Computed values

rev-vdW-DF2 predicts that an adlayer of vtms on Cu(111) (1.41 nm² cell, vtms: vinyltrimethylsilane, SiC5H12) (remark: not checked against measurements) has a mean adsorption energy per adsorbate (negative if bound) (0.7 per nm²) of -0.63 eV, a mean adsorption energy per adsorbate (negative if bound) (1.4 per nm²) of -0.64 eV and a mean adsorption energy per adsorbate (negative if bound) (2.1 per nm²) of -0.65 eV.
r²SCAN+rVV10//rev-vdW-DF2 predicts that NO overlayer on Mo(321) (cell cross-section 1.11 nm^2) (remark: lies above a mixture of thinner and denser layers in rev-vdW-DF2) has a mean adsorption energy per adsorbate (negative if bound) (6.3 per nm²) of -3.70 eV and a mean adsorption energy per adsorbate (negative if bound) (12.6 per nm²) of -3.20 eV.
rev-vdW-DF2 predicts that C6H6 overlayer on Ru(10-11) (cell cross-section 1.59 nm^2) (remark: not checked against measurements; a forced packing, past saturation) has a mean adsorption energy per adsorbate (negative if bound) (3.2 per nm²) of -1.61 eV.
rev-vdW-DF2 predicts that an adlayer of NO on Sc/Si-terminated ScSi(010) (axes c < a < b) (1.16 nm² cell) (remark: not checked against measurements; the surface itself rearranges; at best metastable in rev-vdW-DF2; the program warned about an electronic state; may be far too high, as forms that rebuild the surface were set aside) has a mean adsorption energy per adsorbate (negative if bound) (8.6 per nm²) of -3.33 eV.
RPBE//rev-vdW-DF2 predicts that an adlayer of NH3 on Al/Rh-terminated RhAl(110) (1.01 nm² cell) (remark: not checked against measurements) has a mean adsorption energy per adsorbate (negative if bound) (1.0 per nm²) of -0.45 eV, a mean adsorption energy per adsorbate (negative if bound) (2.0 per nm²) of -0.39 eV, a mean adsorption energy per adsorbate (negative if bound) (3.0 per nm²) of -0.29 eV, a mean adsorption energy per adsorbate (negative if bound) (4.0 per nm²) of -0.23 eV and a mean adsorption energy per adsorbate (negative if bound) (4.9 per nm²) of -0.15 eV.
r²SCAN+rVV10//rev-vdW-DF2 gives the C6H6 adlayer on the Mo/Si-terminated (110) surface of tetragonal MoSi2 (cell cross-section 1.25 nm^2) (remark: not checked against measurements) a mean adsorption energy per adsorbate (negative if bound) (0.8 per nm²) of -0.81 eV, a mean adsorption energy per adsorbate (negative if bound) (1.6 per nm²) of -0.79 eV, a mean adsorption energy per adsorbate (negative if bound) (2.4 per nm²) of -0.75 eV and a mean adsorption energy per adsorbate (negative if bound) (3.2 per nm²) of -0.72 eV.
RPBE//rev-vdW-DF2 gives a cod adlayer on Rh(111) (1.01 nm² cell, cod: 1,5-cyclooctadiene) (remark: not checked against measurements) a mean adsorption energy per adsorbate (negative if bound) (1.0 per nm²) of 0.05 eV, a mean adsorption energy per adsorbate (negative if bound) (2.0 per nm²) of 0.23 eV and a mean adsorption energy per adsorbate (negative if bound) (3.0 per nm²) of 0.45 eV.
optB88-vdW//rev-vdW-DF2 predicts that an adlayer of dmbd on Al-terminated RuAl(100) (1.61 nm² cell, dmbd: 2,3-dimethylbutadiene) (remark: not checked against measurements; a forced packing, past saturation) has a mean adsorption energy per adsorbate (negative if bound) (3.7 per nm²) of -1.04 eV and a mean adsorption energy per adsorbate (negative if bound) (4.3 per nm²) of -0.64 eV.
RPBE//rev-vdW-DF2 predicts that CH3-covered Al-terminated θ-CuAl2(001) (cell cross-section 1.46 nm^2) (remark: not checked against measurements; the surface itself rearranges) has a mean adsorption energy per adsorbate (negative if bound) (4.1 per nm²) of -1.89 eV, a mean adsorption energy per adsorbate (negative if bound) (6.8 per nm²) of -1.80 eV and a mean adsorption energy per adsorbate (negative if bound) (8.9 per nm²) of -1.58 eV.
r²SCAN+rVV10//rev-vdW-DF2 gives an adlayer of NO on Ni/Si-terminated NiSi(010) (axes b < a < c) (1.16 nm² cell) (remark: not checked against measurements) a mean adsorption energy per adsorbate (negative if bound) (0.9 per nm²) of -2.78 eV, a mean adsorption energy per adsorbate (negative if bound) (3.5 per nm²) of -2.83 eV, a mean adsorption energy per adsorbate (negative if bound) (4.3 per nm²) of -2.67 eV, a mean adsorption energy per adsorbate (negative if bound) (5.2 per nm²) of -2.50 eV and a mean adsorption energy per adsorbate (negative if bound) (6.9 per nm²) of -2.22 eV.
rev-vdW-DF2 predicts that the C2H4 adlayer on the Si-terminated RhSi(011) surface (MnP-type structure, axes b < a < c) (cell cross-section 1.58 nm^2) (remark: not checked against measurements; a forced packing, past saturation) has a mean adsorption energy per adsorbate (negative if bound) (6.3 per nm²) of -0.68 eV and a mean adsorption energy per adsorbate (negative if bound) (7.6 per nm²) of 0.23 eV.
RPBE//rev-vdW-DF2 gives an adlayer of chd on Ir(211) (1.09 nm² cell, chd: 1,3-cyclohexadiene) (remark: not checked against measurements; a forced packing, past saturation) a mean adsorption energy per adsorbate (negative if bound) (3.7 per nm²) of 0.18 eV.
r²SCAN+rVV10//rev-vdW-DF2 gives a layer of adsorbed C6H6 on silicon-terminated TiSi2 (111) with the C54 structure (Strukturbericht) (cell cross-section 1.36 nm^2) (remark: not checked against measurements; the surface itself rearranges; a forced packing, past saturation) a mean adsorption energy per adsorbate (negative if bound) (4.4 per nm²) of 1.13 eV.
rev-vdW-DF2 predicts that NO overlayer on Ni(111) (cell cross-section 0.85 nm^2) (remark: not checked against measurements) has a mean adsorption energy per adsorbate (negative if bound) (1.2 per nm²) of -2.66 eV, a mean adsorption energy per adsorbate (negative if bound) (4.7 per nm²) of -2.65 eV, a mean adsorption energy per adsorbate (negative if bound) (7.1 per nm²) of -2.62 eV, a mean adsorption energy per adsorbate (negative if bound) (9.4 per nm²) of -2.59 eV, a mean adsorption energy per adsorbate (negative if bound) (11.8 per nm²) of -2.38 eV and a mean adsorption energy per adsorbate (negative if bound) (13.0 per nm²) of -2.25 eV.